monoclinic IrZnBaO5 [#15] by HSE -> theoretical bandgap 1.56 eV
monoclinic Tl4O3 [#11] by HSE -> theoretical bandgap 1.27 eV
monoclinic In3Tb2PmTe6 [#12] by HSE (remark: 4f levels left out) -> theoretical bandgap 0.13 eV
trigonal IrNiF6 [#163] by HSE -> theoretical bandgap 2.03 eV